Simulation summary

With rVV10, we obtain for a 2D sheet of Ti3Te2 in I4/mmm (layer count 1) a theoretical band gap Eg of 0.00 eV. Calculations on Cu substituting for Rh in Mg3Rh2PdIn3 in P-62m (1 in 6) with PET-OMat-S (machine-learned potential) yield a ΔE_sub of 1.01 eV. Calculations on the (100) surface of Mn4RhCo3 in I4/mmm (8.1 Å film) with DFT-PBEsol yield a density of states within about 0.2 eV of the Fermi energy of 1.091 states/eV per atom, a DOS spin polarization near EF of 29.82 % and a maximum atom-resolved spin moment of 3.357 μB. With DFT-HSE06, we obtain for TiNb2Ge6 in C222 a density of states within about 0.4 eV of the Fermi energy of 0.260 states/eV per atom. With DFT (LDA), we obtain for a (100) slab of CoRhSrSi2 in I-4m2 (thickness t = 4.0 Å) (remark: doubtful: it includes the strain energy of another functional's geometry) a specific surface energy of 1.76 J m-2. Calculations on Pt3Rh in I4/mmm with DFT-HSE06 (remark: doubtful: it includes the strain energy of another functional's geometry) yield an E_f of -0.01 eV atom⁻¹. Calculations on antimony substituting for selenium (site 4 of 4) in 4M-yttrium selenide fluoride (1/16 substitution) with DFT (LDA) (remark: doubtful) yield a total magnetic moment per cell of 0.333 μB and a maximum atom-resolved spin moment of 0.187 μB. Calculations on the (11-20) surface of BaIrAlO6 in P312 (5.1 Å film) with MACE-MPA-0+D3(BJ) (machine-learned potential) yield a specific surface energy of 0.76 J m-2.